[r2SCAN+rVV10] Sn2Mg2As3P (space group C2, No. 5), point defect Na_i (remark: may include the filling of a band): Na binding energy (one added atom) = -0.76 eV, single-Na insertion potential = -0.76 V
[DFT-r2SCAN] Ba4CN4 (space group Pnma, No. 62), point defect Na_i (remark: may include the filling of a band): Na binding energy (one added atom) = -2.00 eV, single-Na insertion potential = -2.00 V
[DFT-r2SCAN] SnGe7 (space group P-43m, No. 215), point defect Na_i: Na binding energy (one added atom) = -0.81 eV, single-Na insertion potential = -0.81 V, relaxation volume Ω_rel of an interstitial sodium atom = 23.0 Å³, change in total cell magnetisation on addition of one sodium atom = 0.00 Bohr magnetons
[SCAN] Sc2O3 (scandia) (space group R-3c, No. 167), point defect Na_i (remark: may include the filling of a band): Na binding energy (one added atom) = -2.66 eV, single-Na insertion potential = -2.66 V